crystal; space group; theory; result
Rb6SbO5Cl; F-43m; r2SCAN+rVV10; "calculated minimum direct band gap 1.49 eV; bandgap calculated with spin–orbit coupling (SOC) 1.44 eV"
In2Rh2O7; Fd-3m; hybrid DFT (HSE06); calculated minimum direct band gap 1.14 eV
C8H22Br2Si3; C2/c; hybrid DFT (HSE06); "calculated minimum direct band gap 4.94 eV; bandgap calculated with spin–orbit coupling (SOC) 4.91 eV"
RbNa2PuI6; R3; hybrid DFT (HSE06); calculated minimum direct band gap 2.93 eV